{"compound": "orthorhombic Rb2CoO3", "space_group": "Cmce", "system": "temperature: 300 K", "method": "r2SCAN+U", "median free path (heat carriers) [nm]": 26, "median speed (heat carriers) [km/s]": 2.0, "median lifetime (heat carriers) [ps]": 8.8}
{"compound": "cubic Y2Pd2O7", "space_group": "Fd-3m", "system": "temperature: 300 K", "method": "r2SCAN meta-GGA", "median free path (heat carriers) [nm]": 140, "median speed (heat carriers) [km/s]": 3.8, "median lifetime (heat carriers) [ps]": 41}
{"compound": "orthorhombic LiNiAsO4", "space_group": "Pnma", "system": "temperature: 300 K", "method": "r2SCAN+U", "median free path (heat carriers) [nm]": 27, "median speed (heat carriers) [km/s]": 3.4, "median lifetime (heat carriers) [ps]": 7.2}
{"compound": "monoclinic Sn2Se3", "space_group": "Cc", "system": "temperature: 300 K", "method": "r2SCAN+rVV10", "median free path (heat carriers) [nm]": 6.7, "median speed (heat carriers) [km/s]": 1.3, "median lifetime (heat carriers) [ps]": 4.8}